Crystal	Symmetry	Functional	Interband ε2 (3 eV)	Interband ε2 (5 eV)
CsPb2F7	Cmmm, #65	r2SCAN	0.33	1.9